formula & space group & case & functional & remark & result \\
\hline
orthorhombic GaAl$_7$ & #65 & -3% uniaxial deformation along [010], cell otherwise fixed & GGA-PBEsol & doubtful: the k-mesh, or the interpolation on it, may be too coarse & ΔE vs. the undeformed cell 6.547 meV atom⁻¹; tension-positive uniaxial stress -4.737 GPa \\
SnGeSi2O8 & P1 & +1% biaxial strain in the (001) plane & rigid-ion Morse (force field) & - & ΔE vs. the undeformed cell 0.093 meV atom⁻¹; average in-plane stress (tensile positive) 0.116 GPa \\
GaSb & - & (001) plane strained biaxially by +2% & PET-MAD-S 1.6+D3(BJ) (machine-learned potential) & - & ΔE vs. the undeformed cell 5.388 meV atom⁻¹; average in-plane stress (tensile positive) 1.494 GPa \\
In2Te5 & I4/m & +2.25% uniaxial strain along [001] & GGA-PBEsol & - & ΔE vs. the undeformed cell 2.581 meV atom⁻¹; tension-positive uniaxial stress 1.106 GPa \\
orthorhombic InGa$_2$As$_3$ & #44 & +4.5% uniaxial strain parallel to [001] & SevenNet-0 (machine-learned potential) & - & ΔE vs. the undeformed cell 8.065 meV atom⁻¹; tension-positive uniaxial stress 2.370 GPa \\
Ti2CN & R-3m & +4.5% uniaxial strain along [1-100], other dimensions held & PET-MAD-S 1.6 (machine-learned potential) & - & ΔE vs. the undeformed cell 28.72 meV atom⁻¹; tension-positive uniaxial stress 19.93 GPa \\
La4Zr3O12 & R-3 & -0.5% biaxial strain in the (0001) plane & MACE-MPA-0 (machine-learned potential) & - & ΔE vs. the undeformed cell 0.676 meV atom⁻¹; average in-plane stress (tensile positive) -1.533 GPa \\
trigonal InGaSb$_2$ & #156 & +3% uniaxial deformation along [1$\bar{1}$00], cell otherwise fixed & GGA-PBE & - & ΔE vs. the undeformed cell 6.229 meV atom⁻¹; tension-positive uniaxial stress 1.970 GPa \\